Q: What does MACE-MPA-0 (machine-learned potential) give for FePt2Ni2 (R-3m)?
A: The polycrystalline shear modulus in the Voigt-Reuss-Hill approximation is 65.34 GPa, the polycrystalline Young's modulus (Hill) is 178.1 GPa, the c11 is 331.7 GPa, the c12 is 167.9 GPa, the c13 is 157.7 GPa and the c33 is 316.9 GPa.